First-principles data

LaYAl₂O₆ (I4̄2m), +2% biaxial strain in the (100) plane by DFT-PBE => electron effective mass 0.65 m₀
CsKHCl (P4mm), +2.4% uniaxial strain along [001] by DFT (r2SCAN) => electron effective mass 0.95 m₀